Calculated properties

According to HSE06, orthorhombic LiLaSn2 (Cmcm) (crystal structure from r2SCAN, cell edges c, a, b in order of increasing length) has a ballistic conductance per unit area across the (001) plane of 0.273 ×10¹⁵ S/m², a ballistic conductance per unit area across the (100) plane of 0.281 ×10¹⁵ S/m², a ballistic conductance per unit area across the (010) plane of 0.121 ×10¹⁵ S/m², a ballistic conductance per unit area across the (110) plane of 0.276 ×10¹⁵ S/m², a ballistic conductance per unit area across the (101) plane of 0.257 ×10¹⁵ S/m² and a ballistic conductance per unit area across the (011) plane of 0.268 ×10¹⁵ S/m².
At the transition-state theory on r²SCAN+rVV10 level, the reaction OH* + EtOH → OEt* + H2O (EtOH = ethanol) on amorphous TiO2 with 4.1 OH per nm² (1.46 nm² cell, gas at 10 Pa) (remark: this method missed its lab check on sticking probabilities; a lower path may exist; one patch of a glass that a learned potential made; the saddle may be that of another motion) shows a log₁₀ of the net reaction rate per surface site (s⁻¹) at 150 °C, side reactions ignored of 1.6, a log₁₀ of the net reaction rate per surface site (s⁻¹) at 250 °C, side reactions ignored of 2.4, a log₁₀ of the net reaction rate per surface site (s⁻¹) at 350 °C, side reactions ignored of 2.6 and a log₁₀ of the net reaction rate per surface site (s⁻¹) at 450 °C, side reactions ignored of 2.7.
According to optB88-vdW//r²SCAN+rVV10, a full inhibitor layer of acetic acid (bound by AcOH + OH* → C2H3O2* + H2O) on amorphous SiO2 surface bearing 4.1 OH groups per nm² (supercell area 1.45 nm², surface density 3.4 molecules per nm²) (remark: r2SCAN+rVV10 missed its lab check on layers' densities and losses; one patch of a glass that a learned potential made; the slab has a lower form) has an average reaction energy per molecule of 0.01 eV and a reaction energy of re-inserting the least stable molecule into the layer of 0.02 eV.
According to harmonic transition-state theory on r²SCAN+rVV10//rev-vdW-DF2, Al(CH3)3F(ads) → Al(CH3)3(ads) + F(ads) on the Mo(111) surface (remark: the same calculation in rev-vdW-DF2 missed its lab check on barriers; the saddle is mainly another motion than the bond's breaking) has a log10 k_fwd (s⁻¹) at 200 °C of 10.6, a log10 k_fwd (s⁻¹) at 300 °C of 10.9, a log10 k_fwd (s⁻¹) at 400 °C of 11.1 and a 300 °C reverse rate constant per site at unit coverages, log10(k/s⁻¹) of 0.2.